compound & symmetry & case & experimental value & method & remark & calculated band gap [eV] \\
\hline
rocksalt PbTe & - & - & band gap = 0.32 eV (298 K) & PBEsol & - & 0.7 \\
Ti$_5$Mo$_3$ & P4/mmm & -2.25% uniaxial strain along [001] & unstrained Ti0.625Mo0.375 (alloy, bcc, Im-3m): band gap = 0 eV (a metal, no gap) & PBEsol+DMFT & - & 0.0 \\
C$_{18}$H$_8$N$_4$S$_2$ & C2/m & at 1 GPa & - & HISS & - & 1.7 \\
HfRhCuZn & I$\bar{4}$m2 & - & - & PBEsol & - & 0.0 \\
InGa$_3$BP$_5$ & R3m & -2.25% biaxial strain in the (11-20) plane & - & GW (G0W0@r²SCAN) & doubtful: the result may owe much to the strain of another method's geometry & 0.8 \\
CdHgZn$_3$S$_5$ & R3m & - & - & HSE06 & - & 1.8 \\
PdCo$_3$GeSi$_3$ & R3 & - & - & rSCAN & - & 0.0 \\
Cd2Hg3Se2TeS2 & Pm & at 3 GPa & - & vdW-DF & - & 0.0 \\
Y$_2$Hf$_3$N$_4$ & P$\bar{3}$m1 & on the lattice of Sc2Hf3N4 & - & HSEsol & - & 0.0 \\
CH$_4$N$_2$Se & P$\bar{4}$2$_1$m & - & - & DD-r²SCANH & - & 6.3 \\
CaInAlSe$_4$ & I$\bar{4}$ & - & - & PBEsol & doubtful: it relaxed to a cell whose proportions differ from the given one's by over 8% & 2.3 \\
Sc3IrO6 & R-3 & - & - & GW (G0W0@r²SCAN) & - & 3.9 \\